Calculated properties

a-SiO<sub>1.29</sub>N<sub>0.48</sub>; r2SCAN+rVV10 (remark: a learned potential made the glass); harmonic c<sub>V</sub> at 500 K 0.965 J/g·K; harmonic c<sub>V</sub> at 600 K 1.03 J/g·K
Fe<sub>79</sub>W<sub>13</sub>Ta<sub>8</sub> metallic glass; DFT-r2SCAN (remark: a learned potential made the glass); harmonic c<sub>V</sub> at 500 K 0.294 J/g·K; harmonic c<sub>V</sub> at 600 K 0.297 J/g·K